First-principles data

Formula  Symmetry  System  Method  Remark  Result
AuAg4In (010)  Cmmm  film 12.5 angstroms in thickness  r²SCAN+D3(BJ)+SOC  doubtful: it includes the strain energy of another functional's geometry  surface energy 1.4 J/m²
L12 Pt3Sn  Pm-3m  -  DFT-PBEsol  -  density of states within about 0.4 eV of the Fermi level 0.342 states/eV per atom
Zr3Nb2CN4  Cm  neutral C-on-N antisite (site 1 of 4), 30-atom supercell, referenced to the pure elements  r²SCAN+SOC  doubtful: it includes the strain energy of another functional's geometry  defect formation energy 1.2 eV
HfTi4C2N3  R3m  P substituting for C (next to 6 Ti), 1 in 8  hybrid DFT (HSE06)  -  density of states within about 0.4 eV of the Fermi level 0.260 states/eV per atom
A-type Y2O3  P-3m1  P-on-O substitution (6-fold site), 1 out of 18  TASK  -  net spin moment of the cell 1 μB
Zr3NbCu2  P4/mmm  W substituting for Nb, 1 in 4  DFT (r2SCAN)  -  lattice constant a 3.306 Å; lattice constant c 10.01 Å; mean distance from the doped site to its 14 nearest neighbours 3.070 Å; change in volume per atom -0.750 %
V2AgO6 (100)  P-1  film 10.4 angstroms in thickness  DFT (r2SCAN)  doubtful  net moment 0.1 μB per atom
Nb6SeS3  Amm2  -  GFN1-xTB (tight binding)  doubtful: it relaxed to a cell whose proportions differ from the given one's by over 8%  volume 17 Å³ per atom